First-principles data

Ge(100)-(2×1), with one H on each dimer atom, band of the N-C stretch of CH2 bonded to C and N (mixed with the N-C stretch of CH3 bonded to N; the lower in wavenumber of 2 such; one mode per cell) at the reacting site after the step Ge-H* + Hf(NEtMe)4 → Ge-Hf(NEtMe)3* + HNEtMe, 1.3 nm² cell / r2SCAN+rVV10 (remark: not checked against measurements; the product may have lower forms) / infrared band strength per cell for out-of-plane polarisation 14 km/mol
β-Si3N4(0001) with NH2 and NH coverages of 6.0 and 6.0 nm⁻², band of the rock of CH2 bonded to two C (mixed with the bend of CH bonded to two C and Ru; the lower in wavenumber of 2 such; one mode per cell) at the reacting site after the step Ru(chd)(CO)3 → Ru(chd)(CO)2* + CO (chd = 1,3-cyclohexadiene), cell area 1.5 nm² / rev-vdW-DF2 (remark: not checked against measurements; the product may have lower forms) / infrared band strength per cell for out-of-plane polarisation 8.9 km/mol
(101) surface of α-cristobalite SiO2 with 4.9 Q³ silanols/nm², band of the symmetric C-H stretch of CH3 bonded to Si (3 modes per cell) at the reacting site before the step O-SiMe3* + SiH(NMe2)3 → O-SiH(NMe2)2* + SiMe3(NMe2) (earlier: SiMe3(NMe2) binds at O-H and loses NMe2 as HNMe2), cell area 1.6 nm² / rev-vdW-DF2 (remark: not checked against measurements) / infrared band strength per cell for out-of-plane polarisation 2.5 km/mol
amorphous InGaZnO4 with 6.9 OH per nm², band of the bend of OH bonded to Ga and In (the highest in wavenumber of 3 such; one mode per cell) at the reacting site after the step O-H* + AlMe3 → O-AlMe2* + CH4, 1.2 nm² cell / DFT-PBEsol (remark: not checked against measurements; one small patch, and a learned potential made the glass; the product may have lower forms; rough, from few k-points) / in-plane infrared intensity I_x + I_y per cell 54 km/mol
diamond(111), with one H on each top C atom, band of the torsion of CH3 bonded to N (mixed with the skeletal bend at Hf bonded to C and three N; Hf-N stretch of N bonded to two C and Hf; the lower in wavenumber of 2 such; one mode per cell) at the reacting site after the step C-H* + Hf(NMe2)4 → C-Hf(NMe2)3* + HNMe2, 0.9 nm² cell / DFT-PBEsol (remark: not checked against measurements; the product may have lower forms; less sure, as it couples to atoms that were held) / infrared band strength per cell for out-of-plane polarisation 4.5 km/mol
otherwise H-covered Si(110), band of the Si-C stretch of CH3 bonded to Si (one mode per cell) at the reacting site after the step Ga(CH3)3(g) → Ga(CH3)2* + CH3* (at two bonded surface atoms (bare Si and bare Si)), 1.3 nm² cell / DFT-PBEsol (remark: not checked against measurements; the product may have lower forms; rough, from few k-points) / in-plane infrared intensity I_x + I_y per cell 5.8 km/mol
one-third dissociated H2S monolayer on zinc-blende ZnS(110) (one molecule per surface Zn, fragments SH and H), band of the bend of SH bonded to Hf and Zn (the 2nd highest in wavenumber of 4 such; one mode per cell) at the reacting site after the step S-H* + HfCl4 → S-HfCl3* + HCl, cell area 1.2 nm² / DFT-PBEsol (remark: not checked against measurements; the product may have lower forms) / infrared band strength per cell for out-of-plane polarisation 1.6 km/mol
hydroxylated α-Al2O3(1-102), with 4.1 terminal OH and 4.1 bridging OH per nm², band of the O-H stretch of OH bonded to Al and Hf (the higher in wavenumber of 2 such; one mode per cell) at the reacting site after the step O-H* + HfCl4 → O-HfCl3* + HCl, 1.2 nm² cell / DFT-PBEsol (remark: not checked against measurements; the product may have lower forms) / infrared band strength per cell for out-of-plane polarisation 7.2 km/mol